{"formula": "an Al dangling bond (backed by three N) with added Cl near the interface of Si3N4 on the polar faces of Al0.25Ga0.75N", "case": "0.7 Å into the Al0.25Ga0.75N from interface 1, the metal face, (0001), of Al0.25Ga0.75N against Si3N4", "xc": "r²SCAN", "remark": "one site in one model; shallow levels aren't counted; a lower structure may be missing", "stable charge across the gap of Al0.25Ga0.75N [e]": 0.00}
{"formula": "O-vacancy–2F complex near the interface of an Al2O3 overlayer on Al0.25Ga0.75N(0001)", "case": "0.8 Å deep in a-Al2O3 on Ga-face Al0.25Ga0.75N (0001), interface 1", "xc": "r²SCAN", "remark": "one site in one model; shallow levels aren't counted", "stable charge across the gap of Al0.25Ga0.75N [e]": 0.00}